Calculated properties

PbSiO₄ [P4̄2₁m, tetragonal], in the unit cell of SnSiO₄; DFT-r2SCAN; calculated E_g^dir 1.444 eV
Ca₂PtGaO₆ [R3̄, rhombohedral], at 4 GPa; r2SCAN-L; calculated band-gap energy 0.00 eV
ordered BeSn₀.₅Si₀.₅P₂ [I4̄, tetragonal]; vdW-DF3-opt1; E_f -0.32 eV per atom
Hf2TiVN [P4/mmm]; DFT-PBEsol; basal-plane ρλ 10.70 10⁻¹⁶ Ω m²; product of resistivity and electron mean free path along the c direction 10.72 10⁻¹⁶ Ω m²; ν_H 0.263; aggregate compressional wave velocity V_P 5.548 km s⁻¹; S-wave velocity of the polycrystalline material 3.147 km s⁻¹; Debye temperature Θ_D from the average sound velocity 418.0 K
AlBN2 [P-4m2], -1% biaxial strain in the (001) plane; DFT-r2SCAN; strain energy per atom 2.978 meV per atom; mean in-plane stress σ_∥ (positive = tensile) -5.593 GPa
iron monoboride [Cmcm, orthorhombic], ε_biax = +2.4% in the (001) plane, all other strains zero; DFT-HSE06 (remark: doubtful: the cells may be in different spin or electronic states, so their differences needn't come from the stated change); magnetic moment per atom 1.44 Bohr magnetons per atom [expt.: unstrained FeB (FeB type, Pnma): saturation moment per atom = 0.56 μB (bulk magnetic measurements)]
TiSi4C5 [I-4m2]; mBJ (remark: doubtful); hole conductivity effective mass (directional harmonic mean) 0.666 m_e
ordered HfS₀.₆SeTe₀.₄ [P3m1, trigonal]; r2SCAN+D3(BJ); lowest ω_opt(Γ) (< 0 if imaginary) 11.87 cm^-1
TaNbSiC₃ [P3m1, trigonal]; DFT-HSE06 (remark: without LO-TO splitting); maximum zone-center phonon frequency (no LO-TO splitting) 749 cm^-1
InGa₆P₇ [Imm2, orthorhombic], ε_biax = +2.4% in the (001) plane, all other strains zero; DFT-r2SCAN; strain energy per atom 13.76 meV per atom; mean in-plane stress σ_∥ (positive = tensile) 4.157 GPa
NaCdSb [P4/nmm]; PET-OMat-S (machine-learned potential); Hill-averaged shear modulus G_H 8.82 GPa; Hill-averaged Young's modulus 23.65 GPa; stiffness matrix element C11 47.64 GPa; stiffness matrix element C12 15.01 GPa; stiffness matrix element C13 14.75 GPa; stiffness matrix element C33 39.47 GPa
YGe₂ [Fddd, orthorhombic]; PET-OMAD-S (machine-learned potential); average volume per atom 21.1 Å³ per atom
Ba2HgO2Br2 [C2/m]; DFT-PBEsol; bulk elastic modulus 38 GPa
HfSi₂GeO₈ [Cmm2, orthorhombic], at 4.5 GPa; DFT (LDA); mean clamped-ion dielectric constant 4.124; n_∞ (orientational average) 2.031
Mg2Zn4S2TeSe3 [C2]; DFT-PBEsol; lowest ω_opt(Γ) (< 0 if imaginary) 57.52 cm^-1; mean clamped-ion dielectric constant 6.377; n_∞ (orientational average) 2.525
RuCu5 [R32]; PET-OMAD-S (machine-learned potential); bulk elastic modulus 180 GPa